Calculated properties

15R-ZnS (R3m), +2.25% shear strain between [1-100] and [0001]; DFT (PBEsol); electron effective mass: 0.17 m_e [measured: unstrained ZnS (phase not stated): electron mass 0.28 m_e (300 K)]
YScGaN3 (Cm); DFT (PBEsol); electron effective mass: 0.29 m_e